Crystal; Space group; Method; Result
NaCuTe; P-6m2; a learned potential, quasi-harmonic to first order, on a structure that the potential relaxed and DFT didn't; "MLIP-predicted CLTE at T = 300 K, averaged over the three axes 22.3 10⁻⁶/K; mean Grüneisen constant at 300 K using a machine-learned force field 1.28; (∂P/∂T)_V at 300 K from a machine-learned interatomic potential 2.09 MPa/K; MLIP-predicted coefficient of thermal expansion αa at 300 K 9.7 10⁻⁶/K; αb (300 K, MLIP) 9.7 10⁻⁶/K; thermal expansion coefficient along the c axis at 300 K from a machine-learned potential 47.3 10⁻⁶/K"
LiSrP; P63/mmc; PET-OMAD, quasi-harmonic to first order (on a structure that the potential relaxed and DFT didn't); "MLIP-predicted CLTE at T = 300 K, averaged over the three axes 13.2 10⁻⁶/K; mean Grüneisen constant at 300 K using a machine-learned force field 0.97; MLIP-predicted coefficient of thermal expansion αa at 300 K 25.4 10⁻⁶/K; αb (300 K, MLIP) 25.4 10⁻⁶/K; thermal expansion coefficient along the c axis at 300 K from a machine-learned potential -11.2 10⁻⁶/K"
LaCo4B4; P42/n; a learned potential, quasi-harmonic to first order, on a structure that the potential relaxed and DFT didn't; "MLIP-predicted CLTE at T = 300 K, averaged over the three axes 7.3 10⁻⁶/K; mean linear thermal expansion coefficient from 300 to 1000 K predicted by a machine-learning potential 8.7 10⁻⁶/K; mean Grüneisen constant at 300 K using a machine-learned force field 1.43; (∂P/∂T)_V at 300 K from a machine-learned interatomic potential 4.26 MPa/K; MLIP-predicted coefficient of thermal expansion αa at 300 K 8.0 10⁻⁶/K; αb (300 K, MLIP) 8.0 10⁻⁶/K"
Zr5Pd3H; P63/mcm; a learned potential, quasi-harmonic to first order, on a structure that the potential relaxed and DFT didn't; "MLIP-predicted CLTE at T = 300 K, averaged over the three axes 12.3 10⁻⁶/K; mean Grüneisen constant at 300 K using a machine-learned force field 2.33; (∂P/∂T)_V at 300 K from a machine-learned interatomic potential 5.12 MPa/K; MLIP-predicted coefficient of thermal expansion αa at 300 K -24.3 10⁻⁶/K; αb (300 K, MLIP) -24.3 10⁻⁶/K; thermal expansion coefficient along the c axis at 300 K from a machine-learned potential 85.4 10⁻⁶/K"